DFT results

ordered Cd₀.₂Zn₀.₈Se₀.₂Te₀.₈ [#160], (112̄0) surface plane, 4.3 Å slab | HSE06 | surface energy 0.18 J/m²
Cu₂SnTe₃ [#44], (100) surface plane, 6.5 Å slab | r²SCAN+SOC (remark: doubtful: it includes the strain energy of another functional's geometry) | surface energy 0.36 J/m²
ordered RuGe₀.₅Sn₀.₅ [#123], (110) surface plane, 4.4 Å slab | optB88-vdW | surface energy 1.28 J/m²
CaRh2B2 [Fddd], (010) surface, 9.2 Å film | HSE06 (remark: doubtful: it includes the strain energy of another functional's geometry) | surface energy 1.87 J/m²
La2AgF8 [C2/m], (010) surface, 11.3 Å film | PBEsol | surface energy 0.38 J/m²
β-strontium cyanamide, (112̄0) surface plane, 5.9 Å slab | SG4 (remark: doubtful: it includes the strain energy of another functional's geometry) | surface energy 0.59 J/m²
gold (Au), (112̄0) surface plane, 10.3 Å slab | LDA (remark: doubtful: it includes the strain energy of another functional's geometry) | surface energy 1.44 J/m² [experiment: Au (Fm-3m): mean surface energy 1.4 J/m² (solid-vapor)]
PdNiZnIn [F-43m], (110) surface, 6.5 Å film | vdW-DF-cx (remark: doubtful: it includes the strain energy of another functional's geometry) | surface energy 1.34 J/m²
MgZn₂F₆ [#162], (101̄0) surface plane, 8.8 Å slab | SevenNet-0 (machine-learned potential) | surface energy 0.64 J/m²
HfZrSn [#189], (101̄0) surface plane, 13.3 Å slab | HSE06 (remark: doubtful: it includes the strain energy of another functional's geometry) | surface energy 1.97 J/m²
B2 ScPt [Pm-3m], (110) surface, 6.9 Å film | HSE06 (remark: doubtful: it includes the strain energy of another functional's geometry) | surface energy 1.31 J/m²
RhSnTe [#14], (110) surface plane, 8.8 Å slab | vdW-DF3-opt2 (remark: doubtful: it includes the strain energy of another functional's geometry) | surface energy 1.24 J/m²
Y₂Rh₂Zn [#15], (010) surface plane, 10.6 Å slab | MACE-MPA-0 (machine-learned potential) | surface energy 1.22 J/m²
ordered In₀.₅Ga₁.₅NAs [#8], (010) surface plane, 5.4 Å slab | HSE06 (remark: doubtful: it includes the strain energy of another functional's geometry) | surface energy 0.14 J/m²
ZrMoSi [#62], (010) surface plane, 7.0 Å slab | r²SCAN+SOC | surface energy 2.59 J/m²
K2HOBr [P21/m], (010) surface, 4.2 Å film | LDA (remark: doubtful: it includes the strain energy of another functional's geometry) | surface energy 0.30 J/m²
Mg₃Zn₃S₅Se [#8], (010) surface plane, 17.7 Å slab | PET-OMat-S (machine-learned potential) | surface energy 0.49 J/m²
TiIn₂ [#65], (100) surface plane, 4.2 Å slab | PBEsol | surface energy 1.17 J/m²
Zr₄TiZn [#123], (101) surface plane, 6.0 Å slab | r²SCAN | surface energy 1.88 J/m²
Pd₆ZnIn₅ [#12], (010) surface plane, 20.5 Å slab | r²SCAN+SOC (remark: doubtful: it includes the strain energy of another functional's geometry) | surface energy 0.86 J/m²
SrNiTeO6 [P312], (11-20) surface, 7.5 Å film | PBEsol+U (remark: doubtful: it includes the strain energy of another functional's geometry) | surface energy 1.37 J/m²
PdZnIn₄ [#123], (101) surface plane, 3.7 Å slab | r²SCAN+SOC (remark: doubtful: it includes the strain energy of another functional's geometry) | surface energy 0.65 J/m²
Fe₃Al₂B₂ [#65], (100) surface plane, 4.3 Å slab | r²SCAN (remark: doubtful) | surface energy 2.71 J/m²
K₂CaBr₄ [#12], (100) surface plane, 18.3 Å slab | HSE06 | surface energy 0.14 J/m²
Sc₄CoSb [#15], (010) surface plane, 12.2 Å slab | PBEsol | surface energy 0.90 J/m²
Heusler TiNi₂Ga, (110) surface plane, 8.2 Å slab | LDA (remark: doubtful: it includes the strain energy of another functional's geometry) | surface energy 2.10 J/m²
In5AlAs6 [P31m], (10-10) surface, 19.1 Å film | LDA (remark: doubtful: it includes the strain energy of another functional's geometry) | surface energy 0.59 J/m²
CoPt₂Ni₂ [#160], (112̄0) surface plane, 6.6 Å slab | PBEsol | surface energy 2.31 J/m²
ZrCu₂Zn [#225], (110) surface plane, 10.8 Å slab | MS1 (remark: doubtful: it includes the strain energy of another functional's geometry) | surface energy 1.79 J/m²
MgZn₂S₂Se [#44], (100) surface plane, 7.8 Å slab | r²SCAN+D3(BJ) | surface energy 0.64 J/m²
Rh₈Ni [#139], (001) surface plane, 5.6 Å slab | r²SCAN | surface energy 2.54 J/m²
MgZn2-type CaCd₂, (101̄0) surface plane, 15.4 Å slab | r²SCAN | surface energy 0.74 J/m²